Within DFT-r2SCAN, F6 Ge1 Ti1 (Fm-3m) is found to have a volume of 17 Å^3/atom.
Within DFT-r2SCAN, the (130) surface of TmMn4Si2 (Cmmm) is found to have a vacuum work function of 4.0 eV.
Al3 Nb12 Ti1 (Pmmm) was studied in derived from VASP (r2SCAN) and from the RPA on formation and cohesion (on r2SCAN's orbitals), where its ΔE_f(RPA) − ΔE_f(DFT) equals 0.027 eV per atom.
ThCr2Si2-type BaZn2As2 was studied in r2SCAN+rVV10, where its magnetization M equals 0.0 μB/atom.
Within DFT-r2SCAN, a (100)-oriented surface of Be1 Re2 (I4/mcm) is found to have a vacuum work function of 4.6 eV.
Within DFT-r2SCAN, N7 Na1 P4 (C2/c) is found to have a magnetization M of 0.0 μB/atom.
Within r2SCAN+rVV10, P (C2/m) is found to have a calculated band-gap energy of 2.8 eV. As measured, P (black phosphorus, orthorhombic, Cmce) has a band gap of 0.34 eV (direct, bulk, approximate).
Within r2SCAN+DMFT at 600 K with a fixed double counting, paramagnetic, As1 Ca1 Ge1 Ni2 (I4mm) is found to have a calculated paramagnetic-phase band gap from dynamical mean-field theory of 0.0 eV, a DMFT mass enhancement of 1.25, a γ per formula unit (DMFT) of 8.3 mJ/(mol K²), a largest instantaneous local magnetic moment along one axis from DMFT of 0.97 μB and a maximum persistent local magnetic moment along one axis in the paramagnetic state (DMFT) of 0.08 μB.
Nd6UO12 (R-3) was studied in DFT-r2SCAN (remark: 4f moments left out), where its magnetization M equals 0.0 μB/atom.
Within DFT-r2SCAN, Ga1 Mn5 (Cmmm) is found to have a highest magnetic moment on any atom of 3.83 μB, a magnetization of 0.00 T and a modulus of the electron spin polarization P(E_F) of 0.00 %.
Ge2 Li1 Sr1 (Pnma) was studied in DFT-r2SCAN, where its volume equals 23 Å^3/atom.
A (101)-oriented surface of Fe1 Ge1 Ta1 (Pnma) (ISPIN = 1) was studied in DFT-PBEsol, where its vacuum work function equals 4.3 eV.
The (101) surface of Ta5Ge3 (I4/mcm) was studied in DFT-r2SCAN, where its γ_surf equals 2.3 J m⁻².
O4 Pt1 V1 (Cmmm) was studied in DFT-r2SCAN, where its magnetization M equals 0.0 μB/atom.
Ge2 Ru2 Th1 (I4/mmm) was studied in DFT-r2SCAN, where its volume equals 18 Å^3/atom.
Within DFT-r2SCAN, a (113)-oriented surface of Co1 Pr4 Sn8 (Pmm2) is found to have a γ_surf of 0.8 J m⁻².